Formula, Symmetry, Functional, net spin moment [μ_B/atom]
AlCrN2, R-3m, r2SCAN, 0.0